Task: estimate the PET-OMAD-S (machine-learned potential) result for ordered Ge0.375Si0.625 (P-4m2).
Answer: incompressibility 80 GPa

Task: estimate the DFT (PBEsol) result for zinc-blende BP (F-43m) (at 20 GPa).
Answer: incompressibility 240 GPa
Experimentally, BP (F-43m) at ambient pressure has a bulk modulus of 173 GPa.

Q: What does DFT (PBEsol) give for ordered Mg0.25Zn0.75Se (P-43m)?
A: The incompressibility is 61 GPa.

Q: What does PET-OMAD-S (machine-learned potential) give for hafnium tantalum carbide (HfTaC2) (P4/nmm)?
A: The incompressibility is 267 GPa.

Q: What does DFT (PBEsol) give for Ba3CdO4 (Pm-3m)?
A: The incompressibility is 83 GPa.

Task: estimate the PET-OMAD-S (machine-learned potential) result for NiRh3Al4 (Im-3m).
Answer: incompressibility 183 GPa

Q: What does DFT-LDA give for intermetallic LuTiRu2 (Fm-3m)?
A: The incompressibility is 196 GPa.

Task: estimate the r2SCAN meta-GGA result for zirconium tantalum silicide (ZrTaSi2) (R-3m).
Answer: incompressibility 139 GPa

Q: What does DFT (PBEsol) give for rock-salt KBr?
A: The incompressibility is 16 GPa.
Experiment gives it a bulk modulus of 14.8 GPa (NaCl structure, 298 K, adiabatic).

Task: estimate the DFT (PBEsol) result for Al3P2N (Imm2).
Answer: incompressibility 110 GPa

Task: estimate the DFT (PBEsol) result for NbRu2Al (Fm-3m) (at 3 GPa).
Answer: incompressibility 264 GPa

Q: What does PET-MAD-S 1.6 (machine-learned potential) give for aluminum tungsten ruthenium carbide (AlWRuC) (P-6m2)?
A: The incompressibility is 243 GPa.